Calculated properties

| Compound | Space group | System | Functional | Remark | Specific surface energy [J/m2] |
|---|---|---|---|---|---|
| AlAu<sub>2</sub>CaGa | I-4m2, No. 119 | (100) slab, 8.3-Å-thick slab | AM05 | doubtful: it includes the strain energy of another functional's geometry | 1.1 |